Compound; Space group; System; lab value; Theory; Result
hexagonal LaRh3SiB; P-6m2; -; -; DFT (LDA); "density 9.21 g/cm³; energy above competing phases 69 meV/atom; states at Fermi level 0.23 per eV per atom"
hexagonal Mn2OsN; P-6m2; -; -; DFT-r2SCAN; "density 11.92 g/cm³; energy above competing phases 177 meV/atom; cohesive energy 5.06 eV/atom; states at Fermi level 0.57 per eV per atom"
monoclinic Cs2LuGaO4; Cc; -; -; DFT-r2SCAN; "density 5.25 g/cm³; energy above competing phases 26 meV/atom; cohesive energy 4.91 eV/atom"
scheelite-type RbTcO4; I41/a; -; -; DFT-r2SCAN; "density 3.67 g/cm³; energy above competing phases -154 meV/atom; cohesive energy 4.91 eV/atom"
TiSn5O12; P-421m; -; -; DFT-HSE06; "density 6.55 g/cm³; energy above competing phases 20 meV/atom"
orthorhombic HgIn2Te4; P212121; -; HgIn2Te4 (defect chalcopyrite (uncertain), I-4): density 6.3 g/cm³; r²SCAN+rVV10; "density 6.34 g/cm³; energy above competing phases 9 meV/atom; cohesive energy 2.66 eV/atom"
rhombohedral Hf2B2N; R-3m; -; -; DFT-r2SCAN; "density 12.28 g/cm³; energy above competing phases 47 meV/atom; cohesive energy 7.34 eV/atom; states at Fermi level 0.18 per eV per atom"
tetragonal Ag2HgZn2; I4/mmm; -; -; r²SCAN+rVV10; "density 10.90 g/cm³; energy above competing phases 76 meV/atom; cohesive energy 2.06 eV/atom; states at Fermi level 0.27 per eV per atom"
delafossite CuCoO2; R-3m; no spin; -; r²SCAN+U; density 6.54 g/cm³
TmAgTe2; P-421m; -; density 7.78 g/cm³ (tetragonal, AgGdTe2 type, X-ray); DFT-r2SCAN; "density 7.63 g/cm³; energy above competing phases 5 meV/atom"
tetragonal BaAc2ZnTe5; I4/mcm; -; -; DFT-r2SCAN; "density 6.72 g/cm³; energy above competing phases 40 meV/atom; cohesive energy 4.06 eV/atom"
tetragonal TaOF2; P4/mmm; -; -; r²SCAN+rVV10; "density 6.08 g/cm³; energy above competing phases 260 meV/atom; cohesive energy 6.22 eV/atom; states at Fermi level 0.33 per eV per atom"